crystal  space group  functional  result
Ba2 Bi1 N4 V1  P4mm  DFT (r2SCAN)  density of states within about 0.2 eV of the Fermi level 0.157 states/eV per atom
Cr1 Se2 Te4 W2  P3m1  rev-vdW-DF2  density of states within about 0.2 eV of the Fermi level 0.351 states/eV per atom; spin polarisation near the Fermi level 61.10 %; largest spin moment on one atom 2.353 μB